compound  symmetry  method  largest atomic moment [μB]  magnetisation [T]  size of the spin polarisation at Fermi level [%]  lead of parallel spins over the best other order [meV per magnetic atom]
tetragonal Fe2CoP  I-4  DFT-r2SCAN  2.73  1.58  61  61